Compound & Space group & System & Theory & Specific surface energy [J/m^2] \\
\hline
AgIn5 & P4/mmm & (110) surface, 6.9 Å film & SevenNet-l3i5 (machine-learned potential) & 0.32 \\
(110)-oriented tetragonal InIrO4 surface & I4_1md & 9.3 Å film & DFT (r2SCAN) & 1.33 \\